DFT results

Calculations on ScAl₃N₄ (Amm2, no. 38) with SCAN yield a computed widest gap near the Fermi level of 3.379 eV and a computed gap between filled and empty levels of 3.379 eV.
With OFR2, we obtain for ScMo₅ (C2/m, no. 12) a density of states within about 0.2 eV of the Fermi level of 0.694 states/eV per atom.
With WC, we obtain for BaSrNiF₆ (P3m1, no. 156) a largest spin moment on one atom of 1.678 μB.
Calculations on a Ni substitutional on Nb (Ni_Nb) in Nb₂O₅ (diniobium pentoxide) (P1̄, no. 2) (1 in 8) with r²SCAN+rVV10 yield a net spin moment of the cell of 3 μB and a largest spin moment on one atom of 1.164 μB.
With MACE-MPA-0 (machine-learned potential), we obtain for NiRhCo8Pt (Cm) a volume of 11.8 Å³/atom.
Calculations on a neutral Ta-site vacancy (V_Ta) in Ta₂Pd (Fmmm, no. 69) (27-atom cell, Ta-rich) with rev-vdW-DF2 (remark: doubtful: it includes the strain energy of another functional's geometry) yield a formation energy of 2.83 eV.
Calculations on a neutral Mg-site vacancy (V_Mg) (site 2 of 2) in Mg₂CdZnO₄ (P4/mmm, no. 123) (32-atom cell) with DFT (PBEsol) (remark: doubtful) yield a net spin moment of the cell of 0.231 μB and a largest spin moment on one atom of 0.034 μB.
With r²SCAN+rVV10, we obtain for the (100) face of Bi₂O₂S (bismuth oxysulphide) (Pnnm, no. 58) (3.8 Å film) an ionization energy of 5.14 eV.